Relaxed structures from a DFT study of the reaction O-SnCl3* + H2O → O-SnCl2(OH)* + HCl (co-reactant's ligand exchange; following O-H* + SnCl4 → O-SnCl3* + HCl; the grafted Sn is bonded to one O and one OH of the surface) on hydroxylated rutile SnO2(110), with 4.7 terminal OH and 4.7 bridging OH per nm²

They can include metastable forms and reference structures, such as a clean host or a free molecule. Learned potentials proposed many of the starting structures, and made any amorphous part.

A slab (Cl2H24O109Sn49), relaxed in r2SCAN+rVV10 with the first 90 atoms held:
184
Lattice="11.7086 0 0 4.0184 10.9974 0 0 0 32.5" pbc="T T F"
H 0.828 0.143 6.004
H 3.453 1.976 6.006
H 6.062 3.806 6
H 8.692 5.643 6.003
H 11.317 7.475 6.007
H 13.927 9.304 6.001
O 2.922 1.295 6.444
O 5.537 3.125 6.444
O 8.164 4.962 6.444
O 10.786 6.794 6.445
O 13.402 8.622 6.445
O 4.319 10.459 6.444
H 6.565 1.755 6.693
H 9.187 3.588 6.692
H 11.807 5.422 6.694
H 2.718 7.256 6.695
H 5.341 9.089 6.694
H 7.963 10.921 6.693
O 7.095 1.01 7.107
O 9.716 2.843 7.107
O 12.337 4.676 7.109
O 3.249 6.51 7.108
O 5.871 8.343 7.108
O 8.492 10.176 7.108
O 9.669 0.12 8.24
O 12.29 1.953 8.241
O 3.202 3.786 8.242
O 5.824 5.619 8.24
O 8.445 7.452 8.241
O 11.066 9.284 8.242
Sn 2.659 1.777 8.392
Sn 5.279 3.61 8.392
Sn 7.901 5.443 8.391
Sn 10.522 7.275 8.392
Sn 13.143 9.109 8.392
Sn 4.056 10.942 8.392
Sn 8.5 1.793 8.464
Sn 11.122 3.626 8.466
Sn 2.034 5.459 8.466
Sn 4.655 7.292 8.465
Sn 7.277 9.125 8.466
Sn 9.898 10.958 8.466
O 4.719 1.633 8.638
O 7.339 3.466 8.635
O 9.961 5.299 8.638
O 12.582 7.132 8.639
O 3.494 8.965 8.635
O 6.116 10.798 8.637
O 7.262 0.776 9.745
O 9.883 2.609 9.745
O 12.504 4.442 9.746
O 3.417 6.274 9.745
O 6.038 8.107 9.745
O 8.659 9.94 9.746
O 11.658 0.071 10.449
O 2.571 1.904 10.45
O 5.192 3.738 10.449
O 7.813 5.571 10.449
O 10.434 7.403 10.45
O 13.055 9.236 10.45
Sn 1.314 0.911 11.747
O 5.114 1.058 11.712
Sn 3.936 2.744 11.747
O 7.735 2.891 11.712
Sn 6.556 4.577 11.747
O 10.356 4.724 11.713
Sn 9.178 6.41 11.747
O 12.977 6.557 11.713
Sn 11.799 8.243 11.747
O 3.89 8.39 11.713
Sn 14.42 10.076 11.748
O 6.511 10.223 11.714
Sn 7.173 0.905 11.802
Sn 9.794 2.737 11.802
Sn 12.415 4.57 11.802
Sn 3.328 6.403 11.802
Sn 5.949 8.236 11.802
Sn 8.57 10.069 11.803
O 9.226 0.759 11.857
O 11.847 2.592 11.857
O 2.76 4.425 11.858
O 5.381 6.258 11.858
O 8.002 8.091 11.858
O 10.623 9.924 11.857
O 2.657 1.782 13.054
O 5.278 3.615 13.054
O 7.899 5.448 13.054
O 10.52 7.281 13.055
O 13.141 9.114 13.055
O 4.054 10.947 13.054
O 3.273 6.468 13.845
O 5.899 8.306 13.84
O 8.529 10.143 13.844
O 7.132 0.973 13.852
O 9.749 2.803 13.854
O 12.365 4.631 13.852
O 5.795 5.661 15.045
O 8.417 7.496 15.049
Sn 11.695 0.017 15.099
O 9.641 0.159 15.058
Sn 2.611 1.853 15.098
O 12.266 1.995 15.063
Sn 5.232 3.682 15.104
O 3.179 3.833 15.055
Sn 7.852 5.512 15.1
Sn 4.616 7.337 15.136
Sn 10.472 7.35 15.1
Sn 7.247 9.181 15.134
Sn 13.093 9.179 15.101
O 11.04 9.331 15.053
Sn 5.851 0.018 15.157
O 4.669 1.698 15.182
Sn 8.471 1.845 15.17
O 7.287 3.529 15.186
Sn 11.084 3.676 15.174
O 9.91 5.366 15.187
Sn 13.704 5.51 15.157
O 12.529 7.196 15.179
O 3.445 9.026 15.186
O 6.065 10.861 15.183
O 5.987 8.177 16.419
O 8.599 10.023 16.446
O 7.193 0.871 16.467
O 9.822 2.688 16.471
O 12.452 4.534 16.457
O 3.358 6.37 16.457
O 11.615 0.119 17.155
O 2.555 1.96 17.153
O 5.156 3.797 17.167
O 7.767 5.619 17.151
O 10.391 7.473 17.156
O 13.015 9.273 17.159
O 5.059 1.114 18.302
O 7.701 2.964 18.343
O 10.301 4.774 18.261
O 12.932 6.62 18.294
O 3.867 8.467 18.332
O 6.439 10.27 18.26
Sn 1.285 0.964 18.413
Sn 3.907 2.795 18.45
Sn 9.156 6.437 18.421
Sn 5.913 8.292 18.444
Sn 14.377 10.123 18.43
Sn 7.125 0.977 18.535
Sn 6.529 4.624 18.454
Sn 12.364 4.639 18.521
Sn 3.276 6.475 18.519
Sn 11.761 8.288 18.453
Sn 8.516 10.14 18.499
O 9.185 0.775 18.604
O 11.856 2.637 18.569
Sn 9.761 2.796 18.558
O 5.348 6.304 18.639
O 7.979 8.13 18.639
O 2.74 4.467 18.666
O 10.591 9.96 18.664
O 2.676 1.735 19.794
O 5.304 3.581 19.811
O 7.89 5.486 19.763
O 10.537 7.233 19.797
O 13.173 9.078 19.8
O 4.042 10.979 19.788
H 3.173 0.996 20.234
H 5.832 2.843 20.238
H 11.062 6.482 20.216
H 13.7 8.345 20.23
H 4.509 10.341 20.358
O 8.151 10.455 20.447
O 6.881 1.455 20.478
O 9.834 3.012 20.519
O 12.064 5.094 20.461
H 7.65 6.072 20.549
O 3.08 6.973 20.472
O 5.795 8.652 20.491
H 9.091 2.567 20.945
H 11.498 4.411 20.86
H 5.203 8.007 20.916
H 6.461 0.743 20.98
H 2.604 6.289 20.964
Sn 7.565 9.113 21.749
O 7.61 7.108 21.756
H 8.314 6.842 22.363
Cl 9.55 9.198 23.043
Cl 6.03 10.111 23.185

A slab (Cl2H24O109Sn49), relaxed in r2SCAN+rVV10 with the first 90 atoms held:
184
Lattice="11.7086 0 0 4.0184 10.9974 0 0 0 32.5" pbc="T T F"
H 0.828 0.143 6.004
H 3.453 1.976 6.006
H 6.062 3.806 6
H 8.692 5.643 6.003
H 11.317 7.475 6.007
H 13.927 9.304 6.001
O 2.922 1.295 6.444
O 5.537 3.125 6.444
O 8.164 4.962 6.444
O 10.786 6.794 6.445
O 13.402 8.622 6.445
O 4.319 10.459 6.444
H 6.565 1.755 6.693
H 9.187 3.588 6.692
H 11.807 5.422 6.694
H 2.718 7.256 6.695
H 5.341 9.089 6.694
H 7.963 10.921 6.693
O 7.095 1.01 7.107
O 9.716 2.843 7.107
O 12.337 4.676 7.109
O 3.249 6.51 7.108
O 5.871 8.343 7.108
O 8.492 10.176 7.108
O 9.669 0.12 8.24
O 12.29 1.953 8.241
O 3.202 3.786 8.242
O 5.824 5.619 8.24
O 8.445 7.452 8.241
O 11.066 9.284 8.242
Sn 2.659 1.777 8.392
Sn 5.279 3.61 8.392
Sn 7.901 5.443 8.391
Sn 10.522 7.275 8.392
Sn 13.143 9.109 8.392
Sn 4.056 10.942 8.392
Sn 8.5 1.793 8.464
Sn 11.122 3.626 8.466
Sn 2.034 5.459 8.466
Sn 4.655 7.292 8.465
Sn 7.277 9.125 8.466
Sn 9.898 10.958 8.466
O 4.719 1.633 8.638
O 7.339 3.466 8.635
O 9.961 5.299 8.638
O 12.582 7.132 8.639
O 3.494 8.965 8.635
O 6.116 10.798 8.637
O 7.262 0.776 9.745
O 9.883 2.609 9.745
O 12.504 4.442 9.746
O 3.417 6.274 9.745
O 6.038 8.107 9.745
O 8.659 9.94 9.746
O 11.658 0.071 10.449
O 2.571 1.904 10.45
O 5.192 3.738 10.449
O 7.813 5.571 10.449
O 10.434 7.403 10.45
O 13.055 9.236 10.45
Sn 1.314 0.911 11.747
O 5.114 1.058 11.712
Sn 3.936 2.744 11.747
O 7.735 2.891 11.712
Sn 6.556 4.577 11.747
O 10.356 4.724 11.713
Sn 9.178 6.41 11.747
O 12.977 6.557 11.713
Sn 11.799 8.243 11.747
O 3.89 8.39 11.713
Sn 14.42 10.076 11.748
O 6.511 10.223 11.714
Sn 7.173 0.905 11.802
Sn 9.794 2.737 11.802
Sn 12.415 4.57 11.802
Sn 3.328 6.403 11.802
Sn 5.949 8.236 11.802
Sn 8.57 10.069 11.803
O 9.226 0.759 11.857
O 11.847 2.592 11.857
O 2.76 4.425 11.858
O 5.381 6.258 11.858
O 8.002 8.091 11.858
O 10.623 9.924 11.857
O 2.657 1.782 13.054
O 5.278 3.615 13.054
O 7.899 5.448 13.054
O 10.52 7.281 13.055
O 13.141 9.114 13.055
O 4.054 10.947 13.054
O 7.126 0.973 13.848
O 9.745 2.805 13.849
O 12.369 4.638 13.849
O 3.276 6.471 13.848
O 5.898 8.308 13.844
O 8.523 10.142 13.847
O 5.796 5.663 15.042
O 8.418 7.497 15.045
Sn 11.695 0.017 15.105
O 9.643 0.162 15.053
Sn 2.608 1.853 15.099
O 12.263 1.994 15.055
Sn 5.23 3.684 15.1
O 3.177 3.833 15.051
Sn 7.85 5.517 15.099
Sn 4.619 7.341 15.145
Sn 10.472 7.35 15.1
Sn 7.244 9.178 15.145
Sn 13.093 9.183 15.102
O 11.039 9.329 15.051
Sn 5.846 0.014 15.157
O 4.667 1.699 15.185
Sn 8.465 1.844 15.16
O 7.288 3.531 15.186
Sn 11.087 3.678 15.156
O 9.909 5.364 15.187
Sn 13.709 5.513 15.161
O 12.531 7.197 15.183
O 3.444 9.029 15.193
O 6.063 10.862 15.19
O 5.981 8.185 16.437
O 7.205 0.851 16.455
O 9.832 2.682 16.452
O 12.452 4.521 16.45
O 3.364 6.371 16.461
O 8.596 10.024 16.45
O 11.612 0.126 17.171
O 2.533 1.967 17.154
O 5.145 3.808 17.155
O 7.761 5.64 17.151
O 10.394 7.469 17.154
O 13.021 9.29 17.162
O 5.058 1.114 18.274
O 7.686 2.946 18.259
O 10.307 4.779 18.259
O 12.932 6.62 18.264
O 6.437 10.271 18.294
Sn 1.283 0.968 18.43
Sn 3.908 2.795 18.437
Sn 6.531 4.617 18.436
Sn 9.152 6.447 18.431
Sn 11.766 8.288 18.442
O 3.874 8.465 18.353
Sn 7.118 0.973 18.52
Sn 9.747 2.8 18.512
Sn 12.366 4.646 18.51
Sn 3.282 6.473 18.525
Sn 5.92 8.291 18.48
Sn 8.517 10.134 18.507
Sn 14.382 10.119 18.451
O 9.189 0.791 18.641
O 11.829 2.644 18.631
O 2.737 4.464 18.65
O 7.99 8.123 18.611
O 5.36 6.297 18.655
O 10.596 9.961 18.66
O 11.695 0.038 19.782
O 2.682 1.753 19.79
O 5.31 3.576 19.792
O 7.931 5.406 19.781
O 10.545 7.243 19.794
O 13.175 9.066 19.804
H 3.198 1.016 20.218
H 5.836 2.835 20.221
H 8.456 4.673 20.218
H 11.072 6.502 20.22
H 13.702 8.317 20.22
O 8.203 10.527 20.44
O 6.882 1.478 20.462
O 9.497 3.281 20.455
O 12.111 5.129 20.455
O 3.009 6.933 20.468
O 5.888 8.583 20.515
H 4.367 10.631 20.594
H 8.963 2.606 20.9
H 11.602 4.443 20.911
H 2.473 6.252 20.901
H 6.418 0.794 20.968
H 5.498 7.822 20.971
Sn 7.391 9.473 21.881
O 7.526 7.574 22.342
Cl 5.547 10.768 22.61
H 8.113 7.484 23.102
Cl 8.985 10.199 23.486

A slab (Cl2H24O109Sn49), relaxed in r2SCAN+rVV10 with the first 90 atoms held:
184
Lattice="11.7086 0 0 4.0184 10.9974 0 0 0 32.5" pbc="T T F"
H 0.828 0.143 6.003
H 3.453 1.976 6.006
H 6.062 3.806 6
H 8.692 5.643 6.003
H 11.317 7.475 6.007
H 13.927 9.304 6.001
O 2.922 1.295 6.444
O 5.537 3.125 6.444
O 8.164 4.962 6.444
O 10.786 6.794 6.445
O 13.402 8.622 6.445
O 4.319 10.459 6.444
H 6.565 1.755 6.693
H 9.187 3.588 6.692
H 11.807 5.422 6.694
H 2.718 7.256 6.695
H 5.341 9.089 6.694
H 7.963 10.921 6.693
O 7.095 1.01 7.107
O 9.716 2.843 7.107
O 12.337 4.676 7.109
O 3.249 6.51 7.108
O 5.871 8.343 7.108
O 8.492 10.176 7.108
O 9.669 0.12 8.24
O 12.29 1.953 8.241
O 3.202 3.786 8.242
O 5.824 5.618 8.24
O 8.445 7.452 8.241
O 11.066 9.284 8.242
Sn 2.659 1.777 8.392
Sn 5.279 3.61 8.392
Sn 7.901 5.443 8.391
Sn 10.522 7.275 8.392
Sn 13.143 9.109 8.392
Sn 4.056 10.942 8.392
Sn 8.5 1.793 8.464
Sn 11.122 3.626 8.466
Sn 2.034 5.459 8.466
Sn 4.655 7.292 8.465
Sn 7.277 9.125 8.466
Sn 9.898 10.958 8.466
O 4.719 1.633 8.638
O 7.339 3.466 8.635
O 9.961 5.299 8.638
O 12.582 7.132 8.638
O 3.494 8.965 8.635
O 6.116 10.798 8.637
O 7.262 0.776 9.745
O 9.883 2.609 9.745
O 12.504 4.442 9.746
O 3.417 6.274 9.746
O 6.038 8.107 9.745
O 8.659 9.94 9.746
O 11.658 0.071 10.449
O 5.192 3.738 10.449
O 7.813 5.57 10.449
O 2.571 1.904 10.45
O 10.434 7.403 10.45
O 13.056 9.236 10.45
Sn 1.314 0.911 11.747
O 5.114 1.058 11.712
Sn 3.936 2.744 11.747
O 7.735 2.891 11.712
Sn 6.556 4.577 11.747
O 10.356 4.724 11.713
Sn 9.178 6.41 11.747
O 12.977 6.557 11.713
Sn 11.799 8.243 11.747
O 3.89 8.39 11.713
Sn 14.42 10.076 11.748
O 6.511 10.223 11.714
Sn 7.173 0.904 11.802
Sn 9.794 2.737 11.802
Sn 12.415 4.57 11.802
Sn 3.328 6.403 11.802
Sn 5.949 8.236 11.802
Sn 8.57 10.069 11.802
O 9.226 0.759 11.857
O 11.847 2.592 11.857
O 2.76 4.425 11.858
O 5.381 6.258 11.858
O 8.002 8.091 11.858
O 10.623 9.924 11.857
O 2.657 1.782 13.054
O 5.278 3.615 13.054
O 7.899 5.448 13.054
O 10.52 7.28 13.054
O 13.141 9.114 13.054
O 4.054 10.947 13.054
O 7.124 0.972 13.85
O 9.746 2.805 13.849
O 12.368 4.637 13.848
O 3.276 6.468 13.845
O 5.901 8.307 13.841
O 8.527 10.141 13.846
O 5.796 5.661 15.043
O 8.421 7.497 15.046
Sn 11.695 0.017 15.104
O 9.642 0.162 15.051
Sn 2.608 1.851 15.1
O 12.264 1.995 15.055
Sn 5.231 3.681 15.098
O 3.176 3.831 15.053
Sn 7.851 5.516 15.098
Sn 4.619 7.339 15.138
Sn 10.475 7.349 15.101
Sn 7.248 9.18 15.143
Sn 13.095 9.183 15.106
O 11.041 9.329 15.055
Sn 5.845 0.012 15.161
O 4.666 1.696 15.184
Sn 8.465 1.843 15.159
O 7.289 3.53 15.185
Sn 11.088 3.678 15.158
O 9.91 5.363 15.185
Sn 13.708 5.512 15.158
O 12.533 7.198 15.184
O 3.445 9.027 15.186
O 6.064 10.861 15.187
O 5.981 8.185 16.425
O 7.202 0.852 16.458
O 9.832 2.68 16.451
O 12.452 4.528 16.453
O 3.359 6.372 16.455
O 8.595 10.026 16.457
O 7.768 5.635 17.148
O 11.613 0.123 17.163
O 2.533 1.96 17.157
O 5.149 3.792 17.152
O 10.404 7.467 17.155
O 13.028 9.293 17.171
O 5.054 1.106 18.297
O 7.689 2.944 18.263
O 10.307 4.778 18.258
O 12.942 6.624 18.29
O 3.878 8.462 18.349
O 6.438 10.261 18.304
Sn 1.278 0.962 18.433
Sn 3.906 2.794 18.436
Sn 6.534 4.613 18.429
Sn 9.157 6.446 18.429
Sn 11.771 8.291 18.446
Sn 7.118 0.972 18.521
Sn 9.752 2.796 18.511
Sn 12.366 4.648 18.514
Sn 3.288 6.471 18.517
Sn 5.924 8.275 18.459
Sn 8.514 10.126 18.524
Sn 14.395 10.126 18.465
O 9.187 0.792 18.643
O 11.832 2.648 18.626
O 5.36 6.283 18.605
O 7.99 8.118 18.599
O 2.738 4.466 18.655
O 10.593 9.96 18.675
O 11.709 0.038 19.77
O 2.683 1.754 19.796
O 5.308 3.582 19.79
O 7.93 5.409 19.782
O 10.549 7.242 19.792
O 13.178 9.073 19.813
H 3.22 1.021 20.205
H 5.835 2.843 20.221
H 8.457 4.675 20.214
H 11.075 6.5 20.22
H 13.708 8.339 20.236
O 6.882 1.481 20.465
O 9.501 3.279 20.456
O 12.095 5.119 20.46
O 3.096 6.96 20.471
O 5.925 8.421 20.501
O 8.17 10.503 20.466
H 4.408 10.737 20.662
H 8.956 2.611 20.897
H 11.555 4.443 20.894
H 5.176 7.951 20.904
H 6.393 0.808 20.959
H 2.627 6.271 20.961
Sn 7.068 9.664 21.857
O 5.223 10.467 21.958
H 1.197 0.176 22.616
Cl 7.787 7.692 22.846
Cl 3.798 0.182 23.527

A slab (Cl2H24O109Sn49), relaxed in r2SCAN+rVV10 with the first 90 atoms held:
184
Lattice="11.7086 0 0 4.0184 10.9974 0 0 0 32.5" pbc="T T F"
H 0.828 0.143 6.004
H 3.453 1.976 6.006
H 6.062 3.806 6
H 8.692 5.643 6.003
H 11.317 7.475 6.007
H 13.927 9.304 6.001
O 2.922 1.295 6.444
O 5.537 3.125 6.444
O 8.164 4.962 6.444
O 10.786 6.794 6.445
O 13.402 8.622 6.445
O 4.319 10.459 6.444
H 6.565 1.755 6.693
H 9.187 3.588 6.692
H 11.807 5.422 6.694
H 2.718 7.256 6.695
H 5.341 9.089 6.694
H 7.963 10.921 6.693
O 7.095 1.01 7.107
O 9.716 2.843 7.107
O 12.337 4.676 7.109
O 3.249 6.51 7.108
O 5.871 8.343 7.108
O 8.492 10.176 7.108
O 9.669 0.12 8.24
O 12.29 1.953 8.241
O 3.202 3.786 8.242
O 5.824 5.619 8.24
O 8.445 7.452 8.241
O 11.066 9.284 8.242
Sn 2.659 1.777 8.392
Sn 5.279 3.61 8.392
Sn 7.901 5.443 8.391
Sn 10.522 7.275 8.392
Sn 13.143 9.109 8.392
Sn 4.056 10.942 8.392
Sn 8.5 1.793 8.464
Sn 11.122 3.626 8.466
Sn 2.034 5.459 8.466
Sn 4.655 7.292 8.465
Sn 7.277 9.125 8.466
Sn 9.898 10.958 8.466
O 4.719 1.633 8.638
O 7.339 3.466 8.635
O 9.961 5.299 8.638
O 12.582 7.132 8.639
O 3.494 8.965 8.635
O 6.116 10.798 8.637
O 7.262 0.776 9.745
O 9.883 2.609 9.745
O 12.504 4.442 9.746
O 3.417 6.274 9.745
O 6.038 8.107 9.745
O 8.659 9.94 9.746
O 11.658 0.071 10.449
O 2.571 1.904 10.45
O 5.192 3.738 10.449
O 7.813 5.571 10.449
O 10.434 7.403 10.45
O 13.055 9.236 10.45
Sn 1.314 0.911 11.747
O 5.114 1.058 11.712
Sn 3.936 2.744 11.747
O 7.735 2.891 11.712
Sn 6.556 4.577 11.747
O 10.356 4.724 11.713
Sn 9.178 6.41 11.747
O 12.977 6.557 11.713
Sn 11.799 8.243 11.747
O 3.89 8.39 11.713
Sn 14.42 10.076 11.748
O 6.511 10.223 11.714
Sn 7.173 0.905 11.802
Sn 9.794 2.737 11.802
Sn 12.415 4.57 11.802
Sn 3.328 6.403 11.802
Sn 5.949 8.236 11.802
Sn 8.57 10.069 11.803
O 9.226 0.759 11.857
O 11.847 2.592 11.857
O 2.76 4.425 11.858
O 5.381 6.258 11.858
O 8.002 8.091 11.858
O 10.623 9.924 11.857
O 2.657 1.782 13.054
O 5.278 3.615 13.054
O 7.899 5.448 13.054
O 10.52 7.281 13.055
O 13.141 9.114 13.055
O 4.054 10.947 13.054
O 7.126 0.973 13.849
O 9.746 2.805 13.849
O 12.369 4.638 13.849
O 3.275 6.471 13.848
O 5.898 8.308 13.843
O 8.524 10.142 13.846
O 5.795 5.662 15.042
O 8.419 7.497 15.044
Sn 11.695 0.017 15.105
O 9.643 0.162 15.053
Sn 2.609 1.852 15.099
O 12.264 1.994 15.056
Sn 5.23 3.684 15.1
O 3.177 3.832 15.05
Sn 7.85 5.517 15.099
Sn 4.619 7.341 15.145
Sn 10.472 7.349 15.101
Sn 7.244 9.178 15.144
Sn 13.093 9.182 15.102
O 11.039 9.329 15.051
Sn 5.846 0.014 15.157
O 4.667 1.698 15.185
Sn 8.465 1.844 15.159
O 7.288 3.53 15.186
Sn 11.087 3.678 15.156
O 9.909 5.364 15.186
Sn 13.709 5.513 15.161
O 12.531 7.197 15.184
O 3.444 9.029 15.193
O 6.063 10.862 15.19
O 5.982 8.184 16.435
O 7.205 0.85 16.456
O 9.832 2.681 16.451
O 12.452 4.523 16.452
O 3.363 6.37 16.461
O 8.597 10.023 16.451
O 7.762 5.64 17.15
O 11.611 0.128 17.17
O 2.533 1.968 17.154
O 5.145 3.807 17.155
O 10.395 7.468 17.155
O 13.019 9.29 17.163
O 5.058 1.113 18.277
O 7.686 2.945 18.26
O 10.307 4.779 18.256
O 12.934 6.621 18.274
O 3.873 8.464 18.347
O 6.437 10.271 18.288
Sn 1.284 0.968 18.43
Sn 3.908 2.794 18.438
Sn 6.532 4.617 18.435
Sn 9.152 6.446 18.431
Sn 11.766 8.287 18.444
Sn 14.383 10.119 18.448
Sn 7.118 0.973 18.521
Sn 9.748 2.799 18.511
Sn 12.366 4.645 18.511
Sn 3.284 6.472 18.525
Sn 5.919 8.29 18.477
Sn 8.516 10.134 18.508
O 9.19 0.791 18.641
O 11.829 2.643 18.63
O 5.362 6.296 18.647
O 7.988 8.123 18.613
O 2.737 4.464 18.654
O 10.595 9.96 18.663
O 11.695 0.038 19.782
O 2.682 1.75 19.79
O 5.31 3.576 19.792
O 7.931 5.405 19.78
O 10.546 7.24 19.794
O 13.176 9.069 19.805
H 3.198 1.011 20.217
H 5.837 2.837 20.222
H 8.457 4.673 20.217
H 11.074 6.497 20.217
H 13.705 8.327 20.225
O 8.191 10.522 20.441
O 6.883 1.478 20.463
O 9.499 3.283 20.455
O 12.1 5.127 20.456
O 3.04 6.94 20.472
O 5.873 8.587 20.509
H 4.37 10.622 20.587
H 8.968 2.609 20.903
H 11.577 4.448 20.905
H 2.521 6.257 20.921
H 6.423 0.794 20.971
H 5.439 7.846 20.961
Sn 7.385 9.459 21.88
O 7.525 7.558 22.329
Cl 5.54 10.742 22.624
H 8.125 7.468 23.079
Cl 8.989 10.177 23.48
